Calculated properties

| compound | space group | case | measured | functional | remark | formation energy from the elements [eV atom⁻¹] |
|---|---|---|---|---|---|---|
| tetragonal NbRu | - | - | - | SevenNet-l3i5 (machine-learned potential) | - | -0.18 |
| AlInNSb | P-4m2, tetragonal | - | - | DFT (r2SCAN) | - | -0.19 |
| InPbTi4 | Amm2, orthorhombic | superlattice with 1/1 periodicity | - | TM | doubtful: it includes the strain energy of another functional's geometry | -0.15 |
| AgHf4HgN2 | P-3m1, trigonal | superlattice with 2/2 periodicity | - | r2SCAN+SOC | - | -1.02 |
| ordered Zr0.5Ti0.5S | Pmmn, orthorhombic | superlattice with 2/2 periodicity | - | DFT-PBEsol | - | -1.63 |
| Al3AsGa3N3P2 | P1, triclinic | superlattice with 2/2 periodicity | - | MS-PBEl | doubtful: it includes the strain energy of another functional's geometry | -0.46 |
| La2NORh4Si4 | P4/mmm, tetragonal | superlattice with 1/1 periodicity | - | SCAN | doubtful: it includes the strain energy of another functional's geometry | -1.47 |
| WC-type tantalum nitride | - | - | TaN (phase not stated): formation enthalpy -58.2 kcal/mol (298 K) | DFT-PBEsol | - | -1.33 |
| CoLaPSi | P4/nmm, tetragonal | - | - | DFT (r2SCAN) | - | -0.97 |
| Ge2Ni2Y | P4/nmm, tetragonal | - | - | r2SCAN+rVV10 | - | -0.74 |
| niobium monoselenide | P-6m2, hexagonal | - | - | DFT (LDA) | - | -0.71 |
| ordered Mo0.5W0.5N2 | P-6m2, hexagonal | superlattice with 2/2 periodicity | - | DFT-PBEsol | - | -0.53 |
| Nb2RuCo3 | R-3m | - | - | PET-OMat-S (machine-learned potential) | - | -0.13 |
| AsPRu3 | P-3m1, trigonal | superlattice with 2/2 periodicity | - | hybrid DFT (HSE06) | - | -0.46 |
| AuFeNiPd3 | Pmmm, orthorhombic | superlattice with 1/1 periodicity | - | PET-OMat-S (machine-learned potential) | - | -0.06 |
| Ba2MgS4Sr | P2/m, monoclinic | - | - | MACE-MPA-0 (machine-learned potential) | - | -1.82 |